Calculated properties

When Ca2ScSbO6 (C2/m) is calculated with r2SCANh, the net moment is 0.0 μB/atom. We ran r²SCAN on Cu3CdFe4O12 (Im-3) and found that its largest atomic moment is 3.14 μB, its magnetisation is 0.80 T and its size of the spin polarisation at Fermi level is 74 %. We ran r²SCAN on Na6TiI8 (Fm-3m) and found that its volume is 35 Å³/atom. We ran HSE06 on KGeCl3 (P213) and found that its calculated least direct gap is 4.71 eV. We ran r2SCAN+rVV10 on MnSe (P-3m1) and found that its density is 4.78 g/cm³, its energy above competing phases is 73 meV/atom and its cohesive energy is 3.94 eV/atom. Experimentally, MnSe (Fm-3m) has a density of 5.55 g/cm³ (288 K) and a cohesive energy of 680 kJ/mol (heats of formation). We ran HSE06+D3 on CaCl2-type PtO2 and found that its energy of formation is -0.4 eV/atom. Experiment gives PtO2 (phase not stated) a formation enthalpy of -133.3 kJ/mol. When Fe2UO6 (P21/c) is calculated with r²SCAN, the calculated band gap is 1.5 eV. When YAlO (P4/nmm) is calculated with GGA-PBE, the energy of formation is -2.0 eV/atom. We ran r²SCAN on BaPdP (P213) and found that its calculated band gap is 0.0 eV. We ran harmonic phonons (r2SCAN+U, with PBEsol+U's Born charges) on CoHfF6 (R-3) and found that its lowest optical phonon at Γ (negative if imaginary) by r2SCAN+U is 86 cm⁻¹, its highest phonon at Γ without the LO shift by r2SCAN+U is 651 cm⁻¹, its lowest phonon among the waves that double the cell (negative if imaginary) by r2SCAN+U is 43 cm⁻¹, its most imaginary phonon (negative, or 0 if there is none) by r2SCAN+U is 0 cm⁻¹, its top of the phonon spectrum by r2SCAN+U is 651 cm⁻¹ and its mean phonon frequency by r2SCAN+U is 266 cm⁻¹. When Ba2Mn3FeAs4 (P42/mcm) is calculated with r²SCAN, the volume is 23 Å³/atom. When BaLuF5 (P4/nbm) is calculated with r²SCAN, the energy of formation is -4.3 eV/atom. We ran GGA-PBE on La2MgHfO6 (Fm-3m) and found that its net moment is 0.0 μB/atom. When BaCo2O3(CO3) (P-3) is calculated with r2SCAN+U, the energy of formation is -1.8 eV/atom. We ran r2SCAN+rVV10 on ReNF4 (I4) and found that its calculated band gap is 3.0 eV. When Sr2NiIrO6 (R-3) is calculated with r2SCAN+U, the volume is 12 Å³/atom. When CsCuHfTe2S (Cmcm) is calculated with HSE06, the calculated least direct gap is 0.64 eV. We ran GGA-PBE on rhombohedral HgTiO3 (R3c) and found that its shear modulus is 44 GPa and its Young's modulus is 118 GPa. We ran r2SCAN+rVV10 on Na2Pb2Se3 (C2/c) and found that its volume is 30 Å³/atom. When FeVO4 (I4/mmm) is calculated with r2SCAN+U, the calculated least direct gap is 0.79 eV. Experimentally, FeVO4 (phase I, P-1) has a band gap of 2.1 eV. We ran r²SCAN on Ni2ZnGa (Fm-3m) and found that its bulk modulus is 175 GPa. When Na2MnP (Cmcm) is calculated with r²SCAN, the net moment is 0.0 μB/atom. When LiSrAlF6 (F-43m) is calculated with an optimally tuned hybrid with spin-orbit coupling, the calculated band gap is 13.8 eV. In the lab, LiSrAlF6 (P-31c) shows an optical gap of 10.4 eV (optical absorption edge). We ran r²SCAN on Mo2(SO4)3 (R-3) and found that its largest atomic moment is 1.72 μB, its magnetisation is 0.00 T and its lead of parallel spins over the best other order is -14.1 meV per magnetic atom. When Sm2SnS5 (Pbam) is calculated with r²SCAN, the energy of formation is -1.7 eV/atom. We ran HSE06 on Li3Mn2ZnAs3 (P3m1) and found that its calculated band gap is 1.6 eV. We ran r²SCAN on CoNi2ZnAl2 (P4/mmm) and found that its energy of formation is -0.5 eV/atom. When BiAl4Se5 (P1) is calculated with HSE06, the calculated band gap is 1.7 eV. We ran r²SCAN on polar corundum FeGaO3 and found that its volume is 10 Å³/atom. When OsBe2 (P-62m) is calculated with GGA-PBE, the calculated band gap is 0.0 eV. Experimentally, OsBe2 (P63/mmc) has a band gap of 0 eV (a metal, no gap). When Pd2O3 (R-3c) is calculated with r²SCAN, the calculated band gap is 0.0 eV. We ran r²SCAN on GdSbO4 (I41/a) and found that its energy of formation is -2.5 eV/atom.